PBEsol predicts that tetragonal Mn5ZnGa4 (P4/mmm, no. 123) ((001) plane strained biaxially by +2.4%) has a magnetization M of 1.22 μ_B/atom.
r2SCAN+SOC predicts that TaCo (P4/mmm) (remark: not the ground state) has a magnetization M of 0.92 μ_B/atom.
mTASK predicts that Gd3Ga5O12 garnet has a magnetization M of 1.05 μ_B/atom.
r2SCAN+rVV10 gives FeRh2Al (P4/mmm) a magnetization M of 1.12 μ_B/atom.
BLYP gives rhombohedral BaVCl6 (R-3, no. 148) (120-degree spiral spin configuration) a magnetization M of 0.00 μ_B/atom.
r2SCAN gives LaMnAl (Imma) a magnetization M of 0.00 μ_B/atom.
optPBE-vdW predicts that cubic Laves phase YCo2 (Fd-3m, no. 227) (remark: doubtful: the cell isn't fully relaxed) has a magnetization M of 0.55 μ_B/atom. Experiment gives YCo2 (amorphous) a saturation moment per atom of 1.07 μB (per Co atom, extrapolated to 0 K).
r2SCAN gives tetragonal Ir2NiSn (P4/mmm, no. 123) (in the Co2NiSn lattice) (remark: doubtful: it relaxed to a cell whose proportions differ from the given one's by over 8%) a magnetization M of 0.06 μ_B/atom.
WC predicts that D03 Fe3Ga has a magnetization M of 1.48 μ_B/atom.
PBEsol gives Fe2Ir3 (C2/m) (spins up-up-down) a magnetization M of 0.20 μ_B/atom.
r2SCAN predicts that monoclinic NiV2S4 (C2/m, no. 12) (in the NiAl2S4 lattice) (remark: doubtful: the cells may be in different spin or electronic states, so their differences needn't come from the stated change) has a magnetization M of 0.57 μ_B/atom.
LDA predicts that orthorhombic VFeAu4 (Cmmm, no. 65) (remark: doubtful) has a magnetization M of 0.00 μ_B/atom.
TASK gives rhombohedral LaCuF6 (R-3m, no. 166) a magnetization M of 0.25 μ_B/atom.
r2SCAN gives NiWO4 (P2/c) a magnetization M of 0.33 μ_B/atom.
BEEF-vdW predicts that Eu2PBr (R-3m) (+2% uniaxial strain along [11-20]) has a magnetization M of 3.50 μ_B/atom.
PBEsol predicts that CdMn2Rh3 (P4/mmm) has a magnetization M of 1.25 μ_B/atom.